ωB97M-V//ωB97X-D3(BJ) gives the product complex for the gas-phase abstraction reaction CoCl2 + SiCl3 → CoCl + SiCl4 (triplet) (remark: not checked against measurements) an enthalpy relative to the separated reactants at 298 K of -140.4 kJ/mol.

r2SCAN-D4//ωB97X-D3(BJ) gives the product-side complex on the gas-phase ligand-exchange pathway from ScBr3 + In(CH3)3 to Sc(CH3)Br2 + In(CH3)2Br (singlet) (remark: not checked against measurements) an enthalpy relative to the separated reactants at 298 K of -133.0 kJ/mol.

PW6B95-D3(BJ)//ωB97X-D3(BJ) predicts that the product complex of the gas-phase ligand exchange Ni(CH2CHCH2)2 + SiCl(CH3)3 → Ni(CH2CHCH2)Cl + Si(CH2CHCH2)(CH3)3 (singlet) (remark: not checked against measurements) has an enthalpy relative to the separated reactants at 298 K of -5.4 kJ/mol.

r2SCAN-D4//ωB97X-D3(BJ) predicts that the reactant complex of the gas-phase ligand exchange SiHCl2CH3 + Al(CH3)3 → SiHCl(CH3)2 + Al(CH3)2Cl (singlet) (remark: not checked against measurements) has an enthalpy relative to the separated reactants at 298 K of -26.1 kJ/mol.

PW6B95-D3(BJ)//ωB97X-D3(BJ) predicts that the reactant complex of the gas-phase protolysis MoH(CH3O)Cp2 + CH3OH → Mo(CH3O)2Cp2 + H2 (singlet) (remark: not checked against measurements) has an enthalpy relative to the separated reactants at 298 K of -45.0 kJ/mol.

PW6B95-D3(BJ)//ωB97X-D3(BJ) predicts that the reactant complex of the gas-phase protolysis Nb(OH)2Cl3 + H2O → Nb(OH)3Cl2 + HCl (singlet) (remark: not checked against measurements) has an enthalpy relative to the separated reactants at 298 K of -60.1 kJ/mol.

PW6B95-D3(BJ)//ωB97X-D3(BJ) gives the product complex of the gas-phase ligand exchange Sc(Me-amd)Cp2 + AlCl3 → ScCp2Cl + Al(Me-amd)Cl2 (singlet; Me-amd: N,N'-dimethylacetamidinate) (remark: not checked against measurements) an enthalpy relative to the separated reactants at 298 K of -196.7 kJ/mol.

PW6B95-D3(BJ)//ωB97X-D3(BJ) predicts that an intermediate species in the vapor-phase ligand exchange of Pt(CH2CHCH2)2 with SiCl(CH3)3 producing Pt(CH2CHCH2)Cl and Si(CH2CHCH2)(CH3)3 (singlet, whose only reacting bonds are the old Pt-C and the new Pt-Cl) (remark: not checked against measurements) has an enthalpy relative to the separated reactants at 298 K of 47.0 kJ/mol.

ωB97M-V//ωB97X-D3(BJ) predicts that the reactant complex of the gas-phase ligand exchange Ta(N(CH3)2)5 + AlH(CH3)2 → TaH(N(CH3)2)4 + Al(N(CH3)2)(CH3)2 (singlet) (remark: not checked against measurements) has an enthalpy relative to the separated reactants at 298 K of -91.2 kJ/mol.

r2SCAN-D4//ωB97X-D3(BJ) gives the reactant complex (RC) for the ligand-exchange reaction TaH2F3 + BH3 → TaH3F2 + BH2F in the gas phase (singlet) (remark: not checked against measurements) an enthalpy relative to the separated reactants at 298 K of -196.3 kJ/mol.

PW6B95-D3(BJ)//ωB97X-D3(BJ) predicts that an intermediate structure of the gas-phase reaction WF6 + Si(NH2)(OSiH3)3 ⟶ W(NH2)F5 + SiF(OSiH3)3 (singlet, with both the old and the new bonds; second reactant: a molecular model of an amino group on oxide; surface modeled: silicon oxynitride) (remark: not checked against measurements) has an enthalpy relative to the separated reactants at 298 K of 22.0 kJ/mol.

PBE0-D3(BJ)//ωB97X-D3(BJ) predicts that the reactant complex for gas-phase oxidative addition of CH3CH2I to RhH(CO)3 to give RhH(C2H5)I(CO)3 (singlet) (remark: not checked against measurements) has an enthalpy relative to the separated reactants at 298 K of -35.7 kJ/mol.

PBE0-D3(BJ)//ωB97X-D3(BJ) predicts that the gas-phase adduct of Mo(NH2)2Cl2 with NH3 preceding protonolysis to Mo(NH2)3Cl and HCl (triplet) (remark: not checked against measurements) has an enthalpy relative to the separated reactants at 298 K of -121.2 kJ/mol.

PW6B95-D3(BJ)//ωB97X-D3(BJ) predicts that the product-side complex on the gas-phase ligand-exchange pathway from InCl3 + SiH2I2 to InCl2I + SiH2ClI (singlet) (remark: not checked against measurements) has an enthalpy relative to the separated reactants at 298 K of -82.1 kJ/mol.

ωB97M-V//ωB97X-D3(BJ) predicts that the product complex of the gas-phase protolysis Cu(P(CH3)3)Cp + N2H4 → Cu(P(CH3)3)(NH2NH) + CpH (singlet) (remark: not checked against measurements) has an enthalpy relative to the separated reactants at 298 K of 72.9 kJ/mol.

PBE0-D3(BJ)//ωB97X-D3(BJ) predicts that the reactant complex of the gas-phase oxidative addition Ru(cod)(CO)2 + SiH2Cl2 → RuH(SiHCl2)(cod)(CO)2 (singlet; cod: 1,5-cyclooctadiene) (remark: not checked against measurements) has an enthalpy relative to the separated reactants at 298 K of -31.6 kJ/mol.